[DFT (r2SCAN)] KAg3Se2 (C2/m) (remark: without LO-TO splitting): highest-frequency Γ mode without LO–TO splitting = 170 cm^-1
[r2SCAN+U and HSE06] LiNbO3-type manganese titanate: high-frequency dielectric constant ε∞ = 5.19, ionic contribution to the dielectric constant = 24.3, refr. index = 2.28, Δn = 0.151, below-gap reflectance = 0.152, electronic contribution to the polarizability = 7.49 Å³ per formula unit [lab value: MnTiO3 (pyrophanite): refractive index = 2.48 (at 589 nm, anisotropic crystal); MnTiO3 (pyrophanite, R-3): size of the birefringence = 0.27 (at 589 nm)]
[hybrid DFT (HSE06)] tellurium disulfide (C2): high-frequency dielectric constant ε∞ = 7.91, refr. index = 2.81, Δn = 0.869, below-gap reflectance = 0.226, electronic contribution to the polarizability = 13.5 Å³ per formula unit
[HSE06+SOC] AlCs₃Ge₂O₇ (C2/c), electron carriers: thermoelectric power at room temperature and a carrier density of 1e+18 cm⁻³ = -378 μV K⁻¹, thermoelectric power at room temperature and a carrier density of 1e+19 cm⁻³ = -190 μV K⁻¹, thermoelectric power at room temperature and a carrier density of 1e+20 cm⁻³ = -57 μV K⁻¹
[r2SCAN+U] Fr₂O₅Ti₂ (C2/m): ΔE_hull = 0.0 meV/atom, density = 6.13 g cm⁻³, formation energy per atom including spin-orbit coupling = -2.836 eV per atom
[r2SCAN+rVV10] CdCu₂SeSnTe₃ (Cm), at 300 K: a-axis lattice thermal conductivity = 4.5 W/(m·K), κph ∥ b = 4.4 W/(m·K), κph ∥ c = 3.9 W/(m·K)
[DFT (r2SCAN)] Ga₂Hf (I4₁/amd): electron-phonon coupling strength = 0.35, proportion of the total e-ph coupling strength λ carried by the three lowest-lying branches = 16 %, superconducting transition temperature = 0.00 K, anisotropic Tc = 0.00 K, Sommerfeld constant γ including the electron-phonon factor (1 + λ) = 2.8 mJ/(K² mol of formula units), N_↑(EF) + N_↓(EF) = 0.30 per eV per atom
[HSE06+SOC] Sb₄Th₃ (I4̄3d), free holes: thermoelectric power at room temperature and a carrier density of 1e+18 cm⁻³ = 61 μV K⁻¹, thermoelectric power at room temperature and a carrier density of 1e+19 cm⁻³ = 216 μV K⁻¹, thermoelectric power at room temperature and a carrier density of 1e+20 cm⁻³ = 133 μV K⁻¹, thermoelectric power at room temperature and a carrier density of 1e+21 cm⁻³ = 42 μV K⁻¹